According to DFT (LDA), AlAsIn<sub>4</sub>P<sub>3</sub>Sb (Cm) (remark: doubtful: it includes the strain energy of another functional's geometry) has an enthalpy of mixing ΔH<sub>mix</sub> from the Imm2 end members In<sub>4</sub>AlP<sub>3</sub>As<sub>2</sub> and In<sub>4</sub>AlP<sub>3</sub>Sb<sub>2</sub> of 2.964 meV atom⁻¹.